Calculated properties

Formula	Symmetry	System	Method	Remark	E_form [eV]
rhombohedral ordered AlP0.5As0.5	#160	neutral P vacancy (V_P), under +1.2% of biaxial strain in the (0001) plane ({111} on the underlying cubic axes), 28-atom cell, from the pure elements	r²SCAN+rVV10	doubtful: it includes the strain energy of another functional's geometry	4.86
monoclinic ordered Hf0.125Zr0.875N	#12	neutral Zr vacancy (V_Zr) (site 1 of 4), 32-atom cell, from the pure elements	r²SCAN	doubtful	2.18
TiReSi	P-62m	neutral Si vacancy (6-fold site), 27-atom cell, from the pure elements	r²SCAN+D3(BJ)-ATM	-	4.80
trigonal ordered W0.5Mo0.5N	#156	neutral N vacancy (V_N) (site 2 of 4), 32-atom cell, from the pure elements	r²SCAN	doubtful: it includes the strain energy of another functional's geometry	1.58
monoclinic ordered In0.4Al0.6As	#5	neutral In-on-As antisite defect (In_As) (site 3 of 3), 40-atom cell, from the pure elements	PBE	-	3.16
tetragonal CuCoAl2	#123	neutral Co-on-Al antisite defect (Co_Al), 32-atom cell, from the pure elements	LDA	-	1.26
rutile-type CaBr2	#136	neutral Br vacancy (V_Br), 24-atom cell, Br-rich	PBEsol	-	4.23
cubic ZrNi4Zn	#216	neutral Ni vacancy (V_Ni), 24-atom cell, from the pure elements	PBEsol	-	1.66